Calculated properties

WSi2 (tungsten silicide) (I4/mmm, no. 139), S bound to the W vacancy by PBEsol on rescaled r2SCAN geometries (remark: not checked against measurements) => log10 of the vacancy concentration per host atom required to trap 50% of the S at 100 °C -67.4, log10 of the vacancy concentration per host atom required to trap 50% of the S at 400 °C -37.8, log10 of the vacancy concentration per host atom required to trap 50% of the S at 800 °C -24.0
amorphous Ga-Zn oxide (Ga:Zn = 1:5), O atom (of a hydroxyl; neighbours Zn at 1.98 Å (which has 4 O), Zn at 2.02 Å (4 O), Zn at 2.03 Å (4 O); H at 1.008 Å; 1.01 Å from the defect) at interstitial H (charge +1; as a hydroxyl; nearest metals Zn at 2.4 Å, Zn at 2.5 Å, Zn at 2.5 Å, Zn at 2.6 Å and Zn at 2.6 Å) by HSE06 ΔSCF on r2SCAN geometries (remark: a learned potential made the glass; without the cell's charged background, about 0.2 eV higher per unit of positive charge) => ΔBE(O 1s) relative to the O mean in the defect-free film 1.12 eV